DFT results

| Formula | Space group | Method | Bulk modulus B [GPa] |
|---|---|---|---|
| Rb<sub>2</sub>BiSbTe<sub>4</sub> | R-3m | r²SCAN+rVV10 | 30 |